atomic H adsorbed on Rh(111) precovered with 7.9 H per nm², 1.01 nm² cell by rev-vdW-DF2 → shortest bond from adsorbate H to surface Rh 1.84 Å
gas-phase reaction InCl3(thf) → InCl3 + THF, thf: tetrahydrofuran by a collision-limit estimate on PBE0-D3(BJ) (remark: not checked against measurements) → log10 of an upper bound on the high-pressure rate constant in s⁻¹ (200 °C) 6.4, log10 of an upper bound on the high-pressure rate constant in s⁻¹ (300 °C) 8.4, log10 of an upper bound on the high-pressure rate constant in s⁻¹ (400 °C) 9.8
As substitution for Si at the (101) TB of C54 TiSi2, substitutional on the Si sublattice, 2.0 Å from the grain-boundary plane, coverage 1 atom per 0.80 nm², cell with a shortest and c longest by r2SCAN meta-GGA (remark: not checked against measurements) → segregation energy from a substitutional site in bulk TiSi2 (negative if bound) 0.26 eV
H_i in a-In-Ga-Zn-O (In:Ga:Zn = 4:2:3), structure 1, 168 atoms per cell by HSE06 (relaxed in HSE06) + transition-state theory with r2SCAN prefactors (remark: a learned potential made the glass; the activation energy is too high, to judge by measurements) → log10 of the defect's diffusivity in cm²/s (charge +1, at 100 °C) -21.2, log10 of the defect's diffusivity in cm²/s (charge +1, at 200 °C) -16.7, log10 of the defect's diffusivity in cm²/s (charge +1, at 300 °C) -13.8, log10 of the defect's diffusivity in cm²/s (charge +1, at 400 °C) -11.8